We ran LDA on a (010) slab of W2CoNi (space group #12) (film 8.3 angstroms in thickness) and found that its work function Φ is 3.98 eV.
When a sheet of SbSeCl (space group C2/m) (1 layer) is calculated with PET-MAD-S 1.6+D3(BJ) (machine-learned potential), the cleavage energy Ecl is 0.28 J/m^2.
When Ge substituting for Si (site 5 of 5) in 15R-SiC (space group R3m) (1 in 35) is calculated with MACE-MPA-0 (machine-learned potential) (remark: doubtful: the cell isn't fully relaxed), the substitution energy E_sub is 1.35 eV.
When an atomically thin sheet of TiSnS3Se (space group #6) (1L nanosheet) is calculated with HSE06+D3, the calculated energy gap is 1.19 eV.
We ran r²SCAN+SOC on a neutral Ti-on-Hf antisite in HfTi4N4 (space group I4/m) (36-atom cell, from the pure elements) (remark: doubtful: it includes the strain energy of another functional's geometry) and found that its E_f is -0.26 eV.
When the (100) surface of RhCu5 (space group Cmmm) (3.7 Å film) is calculated with r²SCAN, the average nearest-neighbor distance is 2.467 angstrom, the film thickness (nucleus to nucleus) is 1.928 angstrom and the minimum nearest-neighbour distance is 2.440 angstrom.
We ran HISS on a (100) slab of Ti2V3Si4 (space group #14) (film 12.1 angstroms in thickness) and found that its work function Φ is 4.85 eV.
When CrRh2 (space group #141) is calculated with GGA-PBEsol, the softest optical mode frequency at q = 0 (negative if unstable) is 96.45 cm-1.
When a (10-10) film of MgPdGa (about 8 Å thick (on the ordered crystal's own axes)) is calculated with GGA-PBEsol, the calculated energy gap is 0.00 eV.
We ran GGA-PBEsol on a (10-10) slab of Y3NiIn3Sn2 (space group #189) (film 13.0 angstroms in thickness) and found that its electronic DOS in a window of about ±0.2 eV centered on the Fermi energy is 0.505 states/eV per atom.
When a (100) slab of KSnH (space group #40) (film 11.7 angstroms in thickness) is calculated with sX-LDA, the IP is 3.01 eV.
We ran r²SCAN on a substitutional Cl impurity at the Te site (next to 3 Be and 1 Zn) in Be3HgZn2Te6 (space group #156) (1-in-18 replacement) and found that its a-axis lattice constant is 4.217 angstrom, its c-axis lattice parameter is 20.95 angstrom, its ⟨d⟩ from the doped site to its 4 NNs is 2.936 angstrom and its atomic volume change ΔΩ/Ω0 is 1.506 %.
We ran r²SCAN+rVV10 on a substitutional Bi impurity at the Zr site in cubic magnesium hexafluorozirconate (1-in-4 replacement) and found that its total magnetization of the cell is 1 μB and its largest single-site spin moment (m_max) is 0.195 μB.
When a substitutional Al impurity at the Ge site in ordered Sn0.5Ge2Si0.5N4 (space group #82) (1-in-8 replacement) is calculated with r²SCAN0 (remark: doubtful), the calculated largest spacing between adjacent energy levels near the Fermi level is 2.437 eV.
When Nb3S (space group Pm-3n) is calculated with GGA-PBEsol, the B0 is 183 GPa.
When MoCoNi (space group #156) is calculated with TM, the electronic DOS in a window of about ±0.2 eV centered on the Fermi energy is 1.095 states/eV per atom, the mean Fermi velocity ⟨vF⟩ is 3.183 10⁵ m/s, the electron spin polarization in an energy window around EF is -20.93 % and the largest single-site spin moment (m_max) is 1.162 μB.
When Mn2Pd6Ag (space group #12) is calculated with GGA-PBEsol (remark: not the ground state), the mean atomic volume is 14.7 Å3/atom.
We ran HSE on a (010) slab of Ti4FeNi (space group #65) (film 14.3 angstroms in thickness) and found that its calculated energy gap is 0.00 eV.
When Sb substituting for Sn in Ti2Sn (space group P63/mmc) (25% Sb) is calculated with TASK, the electronic DOS in a window of about ±0.4 eV centered on the Fermi energy is 0.812 states/eV per atom.
When a (010) slab of LiTlZnSe2 (space group #12) (film 6.2 angstroms in thickness) is calculated with r²SCAN, the CBM depth below vacuum is 3.14 eV.
We ran TPSSh on orthorhombic strontium digermanide and found that its calculated largest spacing between adjacent energy levels near the Fermi level is 0.825 eV and its calculated highest occupied to lowest unoccupied eigenvalue gap is 0.825 eV.
We ran rVV10 on a substitutional Se impurity at the Te site in VSiTe (space group #129) (1-in-8 replacement) and found that its electronic DOS in a window of about ±0.4 eV centered on the Fermi energy is 0.637 states/eV per atom.
We ran MACE-MPA-0 (machine-learned potential) on Sr3Au2SnPb3 (space group #8) and found that its νH is 0.323, its longitudinal wave velocity of the polycrystalline aggregate is 2.404 km s⁻¹, its polycrystalline transverse sound velocity is 1.229 km s⁻¹ and its elastic-constant Debye temperature TD is 129.9 K.
When a neutral Hf vacancy (next to 3 C and 3 N) in Hf6C3N2O (space group P-1) (36-atom cell) is calculated with r²SCAN, the mean outward displacement of first-shell atoms from the defect site is 0.099 angstrom and the maximum change in position of a host atom is 0.131 angstrom.
When a (11-20) slab of TiIrGe (space group #187) (film 10.6 angstroms in thickness) is calculated with r²SCAN, the surface energy σ is 2.10 J/m^2.
When Rb2BaCd2Se2S2 (space group Cm) is calculated with GGA-PBEsol, the ΔH_mix relative to Rb2BaCd2Se4 (C2/m) and Rb2BaCd2S4 (C2/m) is 2.374 meV/atom.
We ran GGA-PBEsol on a (100) slab of CaMnRhP2 (space group #119) (film 7.9 angstroms in thickness) (remark: doubtful) and found that its net magnetic moment μ is 0.11 μB/atom.
When a (100) slab of GdScSb (space group #129) (film 8.6 angstroms in thickness) is calculated with GGA-PBEsol, the work function Φ is 3.41 eV.
We ran r²SCAN on a neutral N interstitial in BaYCo4P4 (space group #123) (40-atom simulation cell) and found that its maximum change in position of a host atom is 0.164 angstrom.
When Ca3Ni2Ga3 (space group C2/m) is calculated with r²SCAN+rVV10, the heat of formation is -0.43 eV/atom.
We ran r²SCAN on CrRh (space group Cmmm) and found that its a-axis lattice constant is 5.717 angstrom, its length of lattice vector b is 6.621 angstrom, its c-axis lattice parameter is 2.670 angstrom, its calculated density is 10.18 g/cc and its average nearest-neighbor distance is 2.382 angstrom.
We ran HSE on the (010) surface of Ba2MnB2O6 (space group C2/m) (8.0 Å film) (remark: not the ground state) and found that its CBM depth below vacuum is 1.74 eV.